Within PBEsol on r2SCAN geometries, interstitial Pt in a-SiN:H with 20 at.% H (+4 charge state, Fermi level at the middle of the gap, averaged over supercells using the most stable site in each) (remark: not checked against measurements; the glass is a bond-switching model; charge or spin leaves the guest in some cells; the guest binds to a flaw of the glass in some cells; this method may prefer other sites) is found to have a solution energy (against bulk Pt) of 8.35 eV and a solution energy (against a free Pt atom) of 1.93 eV.
The ligand transfer Cl* + HCOOH → HCOO* + HCl, which hands HCOO to a top La atom (originally bonded to 8 Cl) on LaCl$_{3}$(10$\bar{1}$0) surface (1.96 nm² supercell) was studied in ωB97M-V//r2SCAN+rVV10 (remark: r2SCAN+rVV10 missed its lab check on barriers), where its activation barrier (from an intermediate) equals 1.49 eV, its transition-state energy (relative to the separated reactants) equals 0.35 eV and its reverse barrier (from the adsorbed products) equals 0.88 eV.